Simulation summary

At the r2SCAN level, the Zr-W-Fe compound ZrW₃Fe₈ (P3m1, #156) shows a magnitude of the spin contribution to the zirconium magnetic moment in the presence of SOC of 0.29 μ_B and a total spin magnetic moment with spin-orbit coupling of 19.71 μB per formula unit.